Computed values

CoNi (Pmma), partner: MgO(001), face: (0 1 0) by r2SCAN meta-GGA → work of adhesion to MgO(001) (r2SCAN) 1.60 J/m^2, r2SCAN wetting ratio Wa/Wc on MgO(001) substrates 0.30
W2Be (I4/mcm), partner: MgO(001) by r2SCAN meta-GGA → work of adhesion to MgO(001) (r2SCAN) 1.41 J/m^2
TiTa₃ (Immm), partner: MgO(001) by r2SCAN meta-GGA → work of adhesion to MgO(001) (r2SCAN) 0.81 J/m^2, r2SCAN wetting ratio Wa/Wc on MgO(001) substrates 0.17
LaPtBeO (P4/nmm), partner: MgO(001) by r2SCAN meta-GGA → work of adhesion to MgO(001) (r2SCAN) 1.32 J/m^2, r2SCAN wetting ratio Wa/Wc on MgO(001) substrates 0.61